Ti5Sn3 in P63/mcm, (10-12) surface | DFT-r2SCAN | vacuum work function: 4.28 eV
Y₃SiTe₂ in Immm, (0 1 0) slab | r2SCAN+rVV10 | vacuum work function: 3.18 eV
RbIn₄ in I4/mmm, (1 1 2) slab | DFT-r2SCAN | vacuum work function: 3.43 eV
osmium digermanide in C2/m, (1 1 0) slab | DFT-r2SCAN | vacuum work function: 4.78 eV
Sn₅S₆ in C2/m, (0 0 1) slab | r2SCAN+rVV10 | vacuum work function: 4.38 eV
Ti₃Si₂ in P4/mbm, (2 0 1) slab | DFT-r2SCAN | vacuum work function: 4.34 eV
Zr₃Zn₁₁ in Immm, (1 2 1) slab | DFT-r2SCAN | vacuum work function: 4.44 eV
D019 WCo₃ in P6₃/mmc, (202̄1) slab | DFT-r2SCAN | vacuum work function: 4.91 eV
ScV₂Ga₄ in I4/mmm, (1 0 1) slab | DFT-r2SCAN | vacuum work function: 4.63 eV
Zr₂Nb₂C₃ in C2/m, (0 0 1) slab | DFT-r2SCAN | vacuum work function: 3.58 eV
Co₃Ni₂ in R3̄m, (011̄8) slab | DFT-r2SCAN | vacuum work function: 4.79 eV
MnCoB₃ in Cmcm, (1 3 1) slab | DFT-r2SCAN | vacuum work function: 4.87 eV
CaCu5-type LaNi5 in P6/mmm, (11-20) surface | DFT-r2SCAN | vacuum work function: 3.74 eV [experiment: LaNi5 (phase not stated): work function 3.47 eV (1200 to 1450 K, thermionic, at maximum emission current, thermionic emission)]
TaVMo in Imma, (0 3 1) slab | DFT-r2SCAN | vacuum work function: 3.95 eV
Sc4TiNi5 in P4/mmm, (105) surface, no spin | DFT-r2SCAN | vacuum work function: 3.63 eV
CrOs₃ in P6₃/mmc, (101̄0) slab | DFT-r2SCAN | vacuum work function: 4.95 eV